Calculated properties

Formula  Symmetry  Case  Theory  Result
trigonal ZrPt₂Se₆  P3̄m1  on the lattice of TiPt2Se6  PBE+D3(BJ)  average distance from each atom to its closest neighbor 2.559 Å; mean bond length between the Zr site and its 6 nearest neighbours 2.678 Å
tetragonal Mn₂Pt₃Ni₃  P4mm  +3% uniaxial strain along [100], other dimensions held  GGA-PBEsol  average distance from each atom to its closest neighbor 2.540 Å; d_min(Mn–first shell) 2.482 Å; longest center-to-vertex distance in the Mn coordination polyhedron 2.795 Å